We ran r²SCAN+rVV10 on the band of the Si-O stretch of O bonded to Mg and Si (one mode per cell) at the reacting site after the step Mg-O-H* + Hf(NMe2)4 → Mg-O-Hf(NMe2)3* + HNMe2 (earlier: MgCp2 binds at O-H and loses Cp as CpH, then H2O replaces the grafted group's Cp with OH, releasing CpH) on α-cristobalite SiO₂(101) slab bearing 4.9 single silanols (≡Si-OH) per square nanometer of surface (1.6 nm² supercell) (remark: the product may have lower forms) and found that its average length of the stretching bonds is 1.571 Å and its Cartesian interatomic force constant along the bond is 36.5 eV/Å².